DFT results

[SevenNet-0 (machine-learned potential)] calcium ferrite-type CaAl2O4 in Pnma: ΔE_f = -3.0 eV atom⁻¹; vs observed: CaAl2O4 (amorphous): formation enthalpy -550 kcal/mol, or -3.41 eV/atom
[DFT-HSE06] Ga2Te3 in Cc (remark: doubtful: it includes the strain energy of another functional's geometry): ΔE_f = -0.4 eV atom⁻¹; vs observed: Ga2Te3 (F-43m): formation enthalpy -193 kJ/mol (298 K, calorimetry)
[MACE-MPA-0 (machine-learned potential)] BaZrS3 in Cmmm: ΔE_f = -1.8 eV atom⁻¹
[DFT-PBEsol] BaRuIrGe2 in I-4m2: ΔE_f = -0.6 eV atom⁻¹
[DFT-PBEsol] WRuPtPd in Pmmm: ΔE_f = -0.1 eV atom⁻¹
[DFT-PBEsol] fluorite CaF2: ΔE_f = -4.0 eV atom⁻¹; vs observed: formation enthalpy -1226.4 kJ/mol (fluorite, 298 K)
[r2SCAN+SOC] SrInAlGe2 in P3m1: ΔE_f = -0.4 eV atom⁻¹
[DFT-HSE06] Lu4C2SbAs in P-6m2 (remark: doubtful: it includes the strain energy of another functional's geometry): ΔE_f = -0.8 eV atom⁻¹
[DFT-PBEsol] Ta6AlSi in Pm-3: ΔE_f = -0.2 eV atom⁻¹
[TM] CuIn3Sb2S2 in P-4m2: ΔE_f = -0.2 eV atom⁻¹
[MS0] In2Ga5N4As3 in Cm (remark: doubtful: it includes the strain energy of another functional's geometry): ΔE_f = -0.1 eV atom⁻¹
[DFT-PBEsol] C54 TiGe2: ΔE_f = -0.5 eV atom⁻¹
[DFT-r2SCAN] Zr4Nb4Sn3Ge in Amm2: ΔE_f = -0.5 eV atom⁻¹
[WC] SrZn2Al2 in P4/mmm: ΔE_f = -0.3 eV atom⁻¹
[PET-MAD-S 1.6 (machine-learned potential)] Ge6S5Se in C2/m: ΔE_f = -0.2 eV atom⁻¹
[DFT-HSE06] TaNb3PN3 in Cm: ΔE_f = -1.0 eV atom⁻¹